Computed values

| compound | symmetry | system | method | remark | result |
|---|---|---|---|---|---|
| β-Si$_3$N$_4$(0001) terminated with 6.0 NH$_2$ and 6.0 NH groups per nm² | - | reaction N-SiH(NH2)(NMe2)* + NH3 → N-SiH(NH2)2* + HNMe2 (co-reactant's ligand exchange; following N-H* + SiH(NMe2)3 → N-SiH(NMe2)2* + HNMe2 and then N-SiH(NMe2)2* + NH3 → N-SiH(NH2)(NMe2)* + HNMe2; the grafted Si is bonded to one NH of the surface), simulation box cross-sectional area: 1.50 nm2 | transition-state theory on HSE06-D3(BJ)//r2SCAN+rVV10 | r2SCAN+rVV10 missed its lab check on barriers | log10(k/s⁻¹) from the adsorbed state at 300 °C -1.2; log10(k/s⁻¹) from the adsorbed state at 400 °C 0.6 |
| β-Ga$_2$O$_3$ | C2/m, No. 12 | Ca$_{\mathrm{Ga}}$, charge 0, spin 1/2, on the Ga site with 6 O at a mean 2.00 Å, about C1 symmetry, nucleus: Ga with 6 O at 1.93 to 2.08 Å, 3.51 Å from the atom with the most spin | PBEsol on HSE06 geometries | the isotropic part lacks core polarization | isotropic hyperfine parameter a(⁶⁹Ga) -14.8 MHz; axial hyperfine coupling constant b of ⁶⁹Ga (with A∥ = a + 2b) 0.34 MHz |
| fivefold site on the (100) surface of ScF$_3$ | - | top Sc atom (originally bonded to 5 F) carrying 2 THF, periodic surface cell, 1.62 nm² in area | r2SCAN+rVV10 | a state may be metastable; includes a rearrangement of the surface | net Bader charge on the Sc atom 2.25 e; net Bader charge of all ligands 0.15 e; Δz(Sc), outward positive 0.17 angstrom; bond length from the Sc atom to its nearest bonded surface atom 1.96 angstrom; N$_b$(Sc–surface), remaining 4 |
| gas-phase dissociation Co(CO)2(NO)(NCMe) → Co(CO)2(NCMe) + NO | - | NCMe: acetonitrile | ωB97M-V//ωB97X-D3(BJ) | not checked against measurements; spin-contaminated | bond dissociation energy at 0 K 1.44 eV |
| a-In–Ga–Zn–O with cation ratio In:Ga:Zn = 2:1:3 | - | 11 non-hydroxyl O atoms (those within 4 Å of the defect) at interstitial H (charge +1; as a hydroxyl; nearest metals Zn at 2.3 Å, Ga at 2.5 Å, Ga at 2.6 Å, In at 2.6 Å and In at 2.9 Å) | DFT (r2SCAN) | not checked against measurements; a learned potential made the glass; without the cell's charged background, about 0.2 eV higher per unit of positive charge | mean initial-state chemical shift in O 1s binding energy with respect to the same sites in the defect-free host 0.12 eV |
| Al$_2$Cu | I4/mcm, No. 140 | randomly distributed Ru_Cu substitutional defects, defect-to-lattice-site ratio 2.9:100, corresponding to 9% of the copper positions | LDA on PBEsol geometries | - | N(E$_F$) 0.35 states/(eV atom) |
| reaction (CH3)2NNH2* → CH3N(CH2)NH2* + H* on Ir(111) precovered with 1.9 hfac per nm² | - | 1.61 nm² cell, hfac: hexafluoroacetylacetonate | RPBE//rev-vdW-DF2 | - | E$_{TS}$ − E$_{IS}$, with the adsorbed reactant as initial state 0.88 eV |
| perovskite BaTiO3 with 4 K for Ba and 4 Nb for Ti in 8 formula units | - | one quasi-random cell, stress-free | DFT (PBEsol) | not checked against measurements | formation energy relative to 0.5 perovskite BaTiO$_3$ + 0.5 perovskite KNbO$_3$ 46.9 meV per formula unit |
| GaInO$_4$Zn | P2/m, No. 10 | Hf$_{\mathrm{In}}$–O$_{\mathrm{i}}$ pair, with an ordered cation distribution, In sublattice site surrounded by 6 O at 2.19 Å on average, net spin moment 1 μB when the charge is +2 and 0 μB when it is +1 | HSE06 + one-dimensional multiphonon theory | other routes probably dominate; such values missed their lab check badly, and real capture can be far faster | electron-capture cross section of the +2 charge state at 300 K, direct multiphonon process 5.9e-20 cm²; electron-capture cross section of the +2 charge state at 150 K, direct multiphonon process 1.9e-20 cm²; electron-capture cross section of the +2 charge state at 450 K, direct multiphonon process 1.2e-19 cm²; electron capture coefficient C$_n$ at 300 K by direct multiphonon capture, initial charge state +2 1.4e-12 cm³/s; E$_a$ of the electron capture cross section around 300 K, defect initially in charge state +2 0.05 eV |
| holmium-doped HfO$_2$ in the polar Pca2_1 phase, Ho on 18.8% of cation sites with compensating V_O on 4.69% of O sites | - | 0 GPa, Hf$_{26}$Ho$_6$O$_{61}$ quasirandom supercell, single configuration | DFT (PBEsol) | not checked against measurements; the polar phase is strongly distorted | a lattice parameter 5.201 angstrom; b lattice parameter 5.092 angstrom; lattice constant c 5.116 angstrom |
| wurtzite ZnO(10$\bar{1}$0) bearing 11.9 F per nm² after fluorination | - | reacted InMe3 (split into C2H6In (on F and O) and CH3 (on Zn)), adsorbate coverage of 0.75 per nm² | r2SCAN on r2SCAN+rVV10 geometries | the surface is metastable, as it has a lower form; other products may be lower | adsorbate-induced vacuum level shift relative to the adsorbate-free surface -0.89 eV |
| splitting of surface-bound O$_3$ into surface-bound O$_2$ and O on the rhodium (211) surface already carrying 1.7 cyclopentadienyl ligands per square nanometer | - | slab area 1.78 × 10⁻¹⁴ cm² per cell | optB88-vdW//rev-vdW-DF2 | the same calculation in rev-vdW-DF2 missed its lab check on clean surfaces' barriers; it may split as it lands; the search may have missed a lower arrangement of the layer; no saddle was found on the path | ΔE from the separately adsorbed products to the top of the proposed path 2.88 eV |
| gaseous Ru(CH3)2F3 | - | - | PBE0-D3(BJ)//ωB97X-D3(BJ) | - | doublet-minus-quartet energy 33.6 kJ mol⁻¹ |
| zinc blende AlN with Be on 25% of the cation sites and Zr on 25% of the cation sites | - | stress-free, one quasi-random Al24Be12Zr12N48 cell | r2SCAN+rVV10 | - | cell volume normalised by the number of cation sites 21.88 Å³ |
| vitreous HfAl$_2$O$_5$ | - | one H2 molecule, most stable site in a single supercell, center 2.27 Å from the nearest unperturbed host atom, shortest guest–host distance d(H–O) = 2.03 Å | r2SCAN+rVV10 | not checked against measurements; a learned potential made the glass; for the intact gas, which may also react with the glass | gas insertion energy E$_{ins}$ (w.r.t. the free gas, negative for binding) 0.22 eV; zero-point energy (ZPE) contribution to the energy of solution 0.17 eV |
| Ta at the Σ13 (510)[001] symmetric tilt grain boundary in fcc Cu | - | substituting for Cu, 3.07 solute atoms per nm² | PBEsol + Landauer transport | the same calculation in r2SCAN missed its lab check on pure metals' clean boundaries; may not be converged | excess specific resistance relative to the clean boundary 0.348 fΩ m²; AR 0.460 fΩ m²; mean electron reflection probability 34.2 %; area-normalised Landauer conductance, G/A 0.7449 ×10¹⁵ S/m² |
| BN | F$\bar{4}$3m, No. 216 | Mg$_{\mathrm{B}}$–V$_{\mathrm{N}}$ pair, most stable configuration of each charge state | DFT (r2SCAN) | not checked against measurements | relaxation volume of the defect with charge +1, electron chemical potential at the VBM 7.7 Å³; defect relaxation volume in charge state +1 at E$_F$ = E$_{CBM}$ 8.2 Å³; linear strain dependence of the formation energy under in-plane biaxial tension on (001), defect charge +1, Fermi level pinned at the valence band edge -296 meV/%; dE_f/dε for uniaxial stress ∥ [110] (ε > 0 in tension, q = +1, E$_F$ = E$_{VBM}$, min. over orientations) -187 meV/%; upper limit over orientations of the formation energy vs. tensile strain slope, uniaxial stress along [110], charge +1, Fermi energy at the valence band edge -111 meV/% |
| AlTi | P4/mmm, No. 123 | L1_0 structure, (001) plane stretched equally in both in-plane directions, free to relax along its normal | DFT (r2SCAN) | run without spin, though a magnetic state lies lower at the highest stress; past the first instability in r2SCAN | minimum phonon frequency over q-points commensurate with a small supercell at a biaxial strain of 8% (excluding acoustic modes at Γ, imaginary given as negative) -2.55 THz |
| NTi | Fm$\bar{3}$m, No. 225 | ordered P-for-N substitution (1 per 8 N sites), neutral Ti8N7P cell of symmetry Fm-3m, in tension along [100], other stresses relaxed | DFT (r2SCAN) | - | transverse strain ε_[010] under an applied tensile strain of 15% -2.2 %; transverse strain ε_[010] under an applied tensile strain of 17.5% -2.5 %; transverse strain ε_[010] under an applied tensile strain of 20% -2.7 % |
| GaN | - | B$_{\mathrm{Ga}}$–N$_{\mathrm{i}}$ pair, charge -1, Cs symmetry, local vibrational mode: the highest of 10, shared by the defect's N and B | DFT (r2SCAN) | - | harmonic wavenumber 1241 cm⁻¹; harmonic vibrational frequency with the defect's ¹¹B replaced by ¹⁰B 1263 cm⁻¹; harmonic frequency ω with nitrogen-15 substituted for the defect's nitrogen-14 atom 1218 cm⁻¹; ω$_{harm}$ (¹⁴N → ¹⁵N at an N 1.48 Å from the defect N) 1238 cm⁻¹ |
| MgO | Fm-3m | Rh on Mg's site, in its lowest form at each charge | DFT (r2SCAN) | not checked against measurements | acceptor level (-1/0) above E$_v$ 3.67 eV; pressure coefficient of the energy separation from the VBM up to the (0/-1) level 32 meV/GPa; pressure coefficient of the (0/-1) transition level relative to the conduction band, as depth below the CBM 30 meV/GPa |
| Ti-doped rocksalt ZnO with Ti on 4.17% of cation sites and charge-compensating cation vacancies on 4.17% | - | 0 GPa, Zn$_{44}$Ti$_2$O$_{48}$ quasirandom supercell, single configuration | DFT (LDA) | not checked against measurements | a lattice parameter 4.205 angstrom |
| hydroxylated α-cristobalite SiO$_2$(101) with 4.9 single silanols per nm² | - | reaction O-AlMeCl* + OH → O-AlMe(OH)* + Cl (ligand's substitution by a radical; following O-H* + AlMe2Cl → O-AlMeCl* + CH4; the grafted Al is bonded to one O and one OH of the surface), slab model with a 1.63 nm² lateral cell | ωB97M-V//r2SCAN+rVV10 | not checked against measurements; no saddle was found | energetic span of the reaction path, desorption included (largest rise from any state to a later one) 0.36 eV |
| amorphous In-Ga-Zn oxide (In:Ga:Zn = 2:2:1) | - | O atom (neighbours Ga at 1.89 Å (which has 5 O), Zn at 2.01 Å (5 O), In at 2.07 Å (6 O), In at 2.15 Å (6 O)), defect-free, quenched sample 5, 1 eV broadening, energy scale calibrated to ZnO's measured peak | LAK with a full core hole on r2SCAN geometries | such values missed their lab check; a learned potential made the glass | O K-edge absorption onset at a cross section of 0.25 Mb 532.40 eV; O K-edge absorption centroid position in the 528–548 eV window 539.00 eV; energy of the 1st of 3 peaks in the oxygen K-edge X-ray absorption spectrum 534.3 eV; photon energy of O K-edge absorption peak 2 of 3 539.3 eV; E$_{peak}$ (O K-edge absorption, peak 3 of 3) 542.5 eV |
| bixbyite In2O3 | Ia-3 | Hf on In's site next to interstitial F, charge +1, spin 1/2, on the In site with 6 O at a mean 2.19 Å, about C1 symmetry, nucleus: F with 1 Hf at 2.07 Å, 1 In at 2.17 Å and 1 O at 2.23 Å, part of the defect, 2.23 Å from the atom with the most spin | r2SCAN on HSE06 geometries | a lower, rearranged state exists; in a test radical the isotropic part was over 25% off the all-electron value | ¹⁹F isotropic hyperfine interaction A$_{iso}$ 155 MHz; anisotropic ¹⁹F hyperfine constant b (A∥ = a + 2b) 158 MHz |
| AlF2I adsorbed on Al-terminated NiAl(100) | - | - | optB88-vdW//rev-vdW-DF2 | the same calculation in rev-vdW-DF2 missed its lab check | energy of adsorption (negative = exothermic) -2.97 eV; formation energy referenced to solid Al and gas-phase HF, HI and H$_2$ -6.66 eV |
| amorphous In-Zn oxide (In:Zn = 1:5) | - | O atom (neighbours Zn at 1.90 Å (which has 4 O), Zn at 1.93 Å (4 O), Zn at 2.02 Å (4 O), Zn at 2.15 Å (5 O); 2.83 Å from the defect) at interstitial H (charge -1; as H on metal; nearest metals Zn at 1.6 Å, Zn at 1.8 Å, Zn at 2.2 Å, Zn at 3.3 Å and Zn at 3.3 Å) | DFT (r2SCAN) | not checked against measurements; a learned potential made the glass; usually not the lowest form at this charge; includes a lasting rearrangement of the glass; without the cell's charged background, about 0.2 eV higher per unit of positive charge; with the core hole its sign may differ | initial-state O 1s binding energy relative to the average for oxygen in the defect-free film -0.45 eV; initial-state oxygen 1s core-electron binding energy minus that of the same atom without the defect -0.49 eV |
| cleavage of SiH$_2$I$_2$* into SiHI$_2$* and H* on CsCl-structured RuSi(110) with Ru/Si termination and 14.4 preadsorbed Si per nm² | - | slab area 0.97 × 10⁻¹⁴ cm² per cell | optB88-vdW//rev-vdW-DF2 | the same calculation in rev-vdW-DF2 missed its lab check on clean surfaces' barriers; the surface itself rearranges | E$_{TS}$ − E$_{IS}$, with the adsorbed reactant as initial state 0.55 eV; reverse activation energy relative to the separately adsorbed products 1.28 eV; apparent activation barrier, referenced to the gas-phase reactant -0.11 eV |
| [TeF$_5$(OH)]²⁻ dianion in the aqueous phase | - | singlet state, octahedral geometry | B3LYP-D4/C-PCM with 12 explicit outer waters | - | ⟨d(Te–F)⟩ 2.215 angstrom; average Te–O distance to the hydroxo ligands 1.946 angstrom; number of hydrogen bonds accepted from the solute by outer-shell water molecules 1; number of H-bonds accepted from outer-shell waters 8 |
| a-In–Ga–Zn–O with cation ratio In:Ga:Zn = 3:1:2 | - | O atom (bonded to 1 In, 1 Ga and 2 Zn; 2.97 Å from the defect) at interstitial H (charge +1; as a hydroxyl; nearest metals Zn at 2.3 Å, Zn at 2.5 Å, Zn at 2.8 Å, Ga at 3.1 Å and Zn at 3.1 Å) | DFT (r2SCAN) | such values missed their lab check; a learned potential made the glass; the sign means little, as η is near 1 | nuclear quadrupole coupling constant C_Q of ¹⁷O 3.06 MHz; asymmetry parameter of the nuclear quadrupole interaction 0.92 |
| OOH adsorbed on Ru(0001) precovered with 2.9 PF3 per nm² | - | 1.02 nm² cell | rev-vdW-DF2 | an adsorbed state may be short-lived | q$_{Bader}$(ads) -0.59 e; Δφ on adsorption -0.09 eV; highest adsorbate normal-mode frequency (harmonic approximation) 3584 cm⁻¹ |
| the reaction Al(C2H5)I2* → AlI2* + C2H5* on Al/Cu-terminated η2-CuAl(001) (axes b < c < a) | - | - | harmonic transition-state theory on r2SCAN+rVV10//rev-vdW-DF2 | the same calculation in rev-vdW-DF2 missed its lab check on barriers | 200 °C forward rate constant, log10(k/s⁻¹) 6.4; 300 °C forward rate constant, log10(k/s⁻¹) 7.4; 400 °C forward rate constant, log10(k/s⁻¹) 8.1; log10(k$_{rev}$/s⁻¹) at 300 °C, per site at unit coverages 8.7; common logarithm of the reaction probability per molecule striking the surface from the gas at 300 °C 0.0 |